crystal  symmetry  method  result  observed
Mo-Os-Ir compound MoOs8Ir  Amm2  r2SCAN  theoretical density 21.23 g/cm³; formation energy with respect to competing phases 30 meV/atom; cohesive energy per atom 7.83 eV/atom; N(E_F) 0.58 per eV per atom  -
SbB2O2F5  P-1  r²SCAN+rVV10  theoretical density 3.58 g/cm³; formation energy with respect to competing phases 23 meV/atom; cohesive energy per atom 5.21 eV/atom  -
palladium silicide Pd6Si  Cmcm  r2SCAN  theoretical density 10.71 g/cm³; formation energy with respect to competing phases 44 meV/atom; cohesive energy per atom 4.49 eV/atom; N(E_F) 0.45 per eV per atom  -
strontium platinum sulfide SrPtS3  Pnma  r2SCAN  theoretical density 6.08 g/cm³; formation energy with respect to competing phases 47 meV/atom; cohesive energy per atom 4.48 eV/atom  -
Hf2TiN4  C2/m  r2SCAN  theoretical density 9.81 g/cm³; formation energy with respect to competing phases 55 meV/atom; cohesive energy per atom 6.99 eV/atom; N(E_F) 0.03 per eV per atom  -
Nb6C  P-1  r2SCAN  theoretical density 8.17 g/cm³; formation energy with respect to competing phases 85 meV/atom; cohesive energy per atom 6.77 eV/atom; N(E_F) 0.86 per eV per atom  -
ferroelectric lithium tantalate  R3c  r2SCAN  theoretical density 7.45 g/cm³; formation energy with respect to competing phases -38 meV/atom; cohesive energy per atom 6.56 eV/atom  density 7450 kg/m³ (single crystal, trigonal 3m)
Si2Se3  P-1  r²SCAN+rVV10  theoretical density 3.46 g/cm³; formation energy with respect to competing phases 10 meV/atom; cohesive energy per atom 3.99 eV/atom  -
Nb-Mn compound Nb5Mn3  Im-3m  r2SCAN  theoretical density 8.63 g/cm³; cohesive energy per atom 5.14 eV/atom; N(E_F) 0.51 per eV per atom  -
La2FeS4  P2/c  r²SCAN+rVV10  theoretical density 4.48 g/cm³; formation energy with respect to competing phases 65 meV/atom; cohesive energy per atom 5.57 eV/atom  La2FeS4 (monoclinic superstructure): density 4.98 g/cm³ (X-ray density, X-ray diffraction)
TaSiO4  P-1  r2SCAN  theoretical density 5.98 g/cm³; formation energy with respect to competing phases 73 meV/atom; cohesive energy per atom 6.90 eV/atom  -
Ti4Mo  I4/m  r2SCAN  theoretical density 5.66 g/cm³; formation energy with respect to competing phases 28 meV/atom; cohesive energy per atom 4.90 eV/atom; N(E_F) 1.37 per eV per atom  -